First-principles data

RPBE-D3//r2SCAN+rVV10 gives AlMe2Cl adsorbed on GaN(0001), with OH on three in four of the top Ga atoms and H2O on the rest (molecular adsorption, coverage 0.95 nm⁻²) (remark: not checked against measurements; the slab has an unscreened polarization field; the surface is metastable, as it has a lower form) an adsorption energy relative to half a free dimethylaluminium chloride molecule, [AlMe2Cl]2 of -0.76 eV.
ωB97M-V//r2SCAN+rVV10 gives dimethylaluminum chloride on Si(100)(2×1) with one Br on every dimer atom (molecular adsorption, coverage 0.85 nm⁻²) (remark: not checked against measurements; at best metastable, as a reacted form is lower in r2SCAN+rVV10) an adsorption energy relative to half a free dimethylaluminium chloride molecule, [AlMe2Cl]2 of 0.20 eV.
HSE06-D3(BJ) on r2SCAN+rVV10 geometries predicts that a single Cl$_{2}$ molecule on suspended graphene with a one-ring hexavacancy whose 6 edge carbons are substituted by oxygen (remark: r2SCAN+rVV10 missed its lab check on the few such cases measured) has a physisorption binding energy E$_{b}$ (negative for a bound state) of -0.248 eV and an energy in the potential well inside the pore with respect to the isolated gas species of 0.214 eV.